Computed values

crystal & case & method & remark & zero-point correction to the solution energy at the most stable site (from triplet S2 gas) [eV] & zero-point correction to the activation energy of diffusion [eV] \\
\hline
single S atom inserted into amorphous WSi$_{2}$ & averaged over cells & r2SCAN & not checked against measurements; a most stable site has a host atom moved to another place, and a lower one may have been missed; a learned potential made the glass & 0.04 & -0.01 \\